Simulation summary

r²SCAN gives a Ca–F defect pair (Ca_Ga–F_i) in GaN (charge -1, C1 symmetry, local vibrational mode: the 5th highest of 9, mostly of atoms other than the defect's F, in a phonon gap) (remark: its lab check passed, but had no case like this) a change in harmonic vibrational frequency upon ¹⁵N labeling of one ¹⁴N located 2.36 Å from the F of the defect of -9.7 1/cm.
r²SCAN predicts that F-43m InAs containing 5.6×10²⁰ cm⁻³ of Cl_As defects (3.12% of As sites) (periodic array of neutral dopants, at the undoped r2SCAN+rVV10 lattice, site symmetry mm2, no spin-orbit coupling) (remark: not checked against measurements; the host is distorted throughout the cell) has a doping-induced shift of the lowest sublevel of the split valence band edge of -0.096 eV, a spectral weight w of the lowest-lying state split from the VB edge of 58 %, a doping shift ΔE_v of the second-lowest-energy component of the split VB edge of -0.001 eV and a SW of the 2nd-lowest VBM sublevel of 28 %.
r2SCAN+rVV10 gives the etch step (*Ge)(*GeF)GeF2 + HCl(g) → (*Ge)GeClF2 + *GeHF (HCl breaking the Ge-Ge chain bond; once the site has reacted with 1 F2) on (110)-oriented germanium in which every top surface atom carries one F atom (1.36 nm² surface cell) (remark: not checked against measurements) an initial-state adsorption energy E_ad (negative for binding) of -0.40 eV, an energy of the product state with respect to the non-interacting reactants of -0.38 eV and a reaction energy ΔE at the best site identified (product minus isolated reactants) of -0.47 eV.
LAK on r2SCAN geometries gives an O atom (neighbours Ga at 1.90 Å (which has 4 O), Ga at 1.93 Å (4 O), Zn at 2.04 Å (4 O), In at 2.33 Å (5 O); 3.16 Å from the defect) at an O vacancy (charge 0; the missing O was bonded to 2 In and 2 Zn; nearest metals In at 1.5 Å, Zn at 1.8 Å, Zn at 2.2 Å, Ga at 3.0 Å and In at 3.1 Å) in amorphous In-Ga-Zn oxide (In:Ga:Zn = 1:1:4) (remark: such values missed their lab check; a learned potential made the glass) a ¹⁷O quadrupole coupling C_Q (eQV_zz/h) of -2.66 MHz and an asymmetry parameter of the nuclear quadrupole interaction of 0.82.
r2SCAN+rVV10 gives GeH4 on the bare (10-10) surface of wurtzite ZnO (coverage 0.75 × 10¹⁴ cm⁻², molecular state) (remark: at best metastable, as a reacted form is lower in r2SCAN+rVV10) a d_min(H_ads-Zn_surf) of 2.04 Å and a largest change in Ge-H bond length on adsorption of 0.026 Å.
HISS gives a vacancy–H defect pair (V_Ga–H_i) in GaAs (net spin moment: 2 μB for charge 0, 1 μB for charge -1) (remark: the spin is unsure; such values missed their lab check) a structural relaxation energy of the q = 0 state from the atomic positions of the q = -1 state of 0.23 eV, a Huang–Rhys factor for lattice relaxation after the charge-state change -1 → 0, evaluated in charge state 0 of 19, an effective vibrational quantum ħΩ at charge 0 along the generalized coordinate Q between charge states 0 and -1 of 12 meV, a structural relaxation energy of the q = -1 state from the atomic positions of the q = 0 state of 0.36 eV, a Huang–Rhys factor for lattice relaxation after the charge-state change 0 → -1, evaluated in charge state -1 of 25 and an effective vibrational quantum ħΩ at charge -1 along the generalized coordinate Q between charge states 0 and -1 of 14 meV.
rev-vdW-DF2 on r2SCAN+rVV10 geometries gives one Kr atom in Sc2O3 glass (at one cell's bottleneck, in a ring of 5 Sc and 5 O atoms, centred 0.7 Å from the nearest atom of the undisturbed glass, closest contact Kr to Sc 2.52 Å) (remark: not checked against measurements; a learned potential made the glass; bonds of the glass change; counted from a lower form of the glass; one of the path's saddles is unconfirmed, so the barrier may be too low; a lower path may be missing) a permeation activation energy E_P (maximum along the most favorable pathway through the glass, measured from the free gas) of 6.39 eV and an E_a for diffusion (highest transition state on the easiest route through the glass vs. the most stable site) of 4.07 eV.
G0W0@ωB97X-D3(BJ)//ωB97X-D3(BJ) predicts that gaseous Cu(OH)2 (name: dihydroxocopper) (remark: not checked against measurements) has an E_B of occupied level 1 (numbered from the HOMO, degenerate levels grouped) of 10.8 eV, an E_B of occupied level 2 (numbered from the HOMO, degenerate levels grouped) of 11.0 eV, an E_B of occupied level 3 (numbered from the HOMO, degenerate levels grouped) of 11.2 eV, an E_B of occupied level 4 (numbered from the HOMO, degenerate levels grouped) of 11.3 eV, an E_B of occupied level 5 (numbered from the HOMO, degenerate levels grouped) of 12.0 eV and an E_B of occupied level 6 (numbered from the HOMO, degenerate levels grouped) of 12.1 eV.